Computed values

Compound  Functional  Result
S for Si in plane 2 (site 2, with 4 Si as neighbours) at a contact of amorphous Pt0.50Si0.50 on Si, sample 4  HSE06 + spin-orbit coupling  segregation energy relative to the bulk -1.68 eV; ΔSBH for electrons -0.778 eV
As-on-Ge substitutional defect with 6 Ti and 1 Ge neighbours in the amorphous Ti0.50(Si,Ge)0.50 overlayer on Si0.5Ge0.5 (contact sample 9, site 8)  r2SCAN  ΔV on dopant incorporation 2.88 Å^3; post-dopant-removal residual energy 2e-05 eV; unrecovered volume change after removing the dopant (magnitude) 0.55 Å^3
oxygen on Ta(110), after 300 L of O2 at 600 K  kinetic Monte Carlo on BEEF-vdW (VASP)  surface coverage of O atoms 1 ML
oxygen on Tc_ML/Ru/Ir(111)  the mean of r2SCAN and BEEF-vdW  oxygen adsorption energy (θ = 1/4 ML) -3.82 eV; differential O adsorption energy from 1/4 to 1/2 ML -3.48 eV; adsorption energy of oxygen on increasing the coverage from 1/2 to 1 ML -3.01 eV; change in work function at a coverage of 1/4 monolayer 0.13 eV; surface-normal vibrational wavenumber of O at 1/4 ML 510 1/cm; energy of interchanging the first and second layers of the O-covered surface 0.14 eV atom⁻¹